Simulation summary

## monoclinic Cu2ZnSiSe2S2 in C2
r2SCAN+rVV10 results
calculated band gap: 1.62 eV

## monoclinic Bi2Zr4O11 in C2/c
DFT (r2SCAN) results
electron mass in the lightest direction: 0.57 mₑ
electron mass in the heaviest direction: 1.22 mₑ
electrons' distance to the next band at their edge: 0.22 eV
electrons' least distance to the next band, among the states near their edge: 0.03 eV
distance from the electrons' edge to the other spin's: 0.00 eV
hole mass in the lightest direction: 2.11 mₑ